{"compound": "Mg7Sn", "space_group": "I4/mmm, no. 139", "system": "(100) facet, 6.7-Å-thick slab", "method": "hybrid DFT (HSE06)", "remark": "doubtful: it includes the strain energy of another functional's geometry", "surface energy [J/m2]": 0.73}
{"compound": "Zn4SSe2Te", "space_group": "R3m, no. 160", "system": "(11-20) facet, 4.0-Å-thick slab", "method": "vdW-DF3-opt2", "ionization potential [eV]": 5.93}
{"compound": "SrCaGe4O10", "space_group": "P1, no. 1", "method": "DFT (r2SCAN)", "remark": "doubtful", "volume [Å³/atom]": 11.8}
{"compound": "CaZn2Sn2", "space_group": "I4/mmm, no. 139", "method": "WC", "remark": "doubtful: it includes the strain energy of another functional's geometry", "formation energy [eV/atom]": -0.26}
{"compound": "LaPd2GaGe", "space_group": "P4/nmm", "system": "(100) surface, 6.5 Å film", "method": "r²SCAN+rVV10", "density of states within about 0.2 eV of the Fermi level [states/eV per atom]": 0.662}
{"compound": "LaScAl2", "space_group": "Fm-3m", "method": "r²SCAN+SOC", "density of states within about 0.4 eV of the Fermi level [states/eV per atom]": 0.442}
{"compound": "CuCrGeS4", "space_group": "C2/m", "system": "neutral Ge-on-S antisite (next to 1 Cr, 1 Cu and 2 Ge), 28-atom cell, from the pure elements", "method": "SCAN+rVV10", "remark": "doubtful: it includes the strain energy of another functional's geometry", "formation energy [eV]": 2.62}
{"compound": "YFe6Si6", "space_group": "P6/mmm, no. 191", "system": "(10-11) facet, 3.7-Å-thick slab", "method": "PBEsol+DMFT", "largest lasting moment of a d shell in the paramagnet [μB]": 1.711, "largest instantaneous moment of a d shell [μB]": 2.278, "mass enhancement of the quasiparticles": 3.877}
{"compound": "Fe2CoNi", "space_group": "R3m, no. 160", "system": "(11-20) facet, 6.2-Å-thick slab", "method": "hybrid DFT (HSE06)", "remark": "doubtful: the cells may differ in a second way, such as a distortion that only some of them made, so their differences needn't come from the stated change", "work function [eV]": 3.72}
{"compound": "GaI2", "space_group": "C2", "method": "hybrid DFT (HSE06)", "computed smallest direct gap [eV]": 3.482}
{"compound": "rhombohedral perovskite LaCuO3", "system": "Mg(La) defect, on 1 of 8 sublattice sites", "method": "PET-OMat-S (machine-learned potential)", "substitution energy [eV]": 4.82}
{"compound": "V3Co", "space_group": "Pm-3n", "system": "W substituting for Co, 1 in 8", "method": "r²SCAN+SOC", "density of states within about 0.4 eV of the Fermi level [states/eV per atom]": 0.876}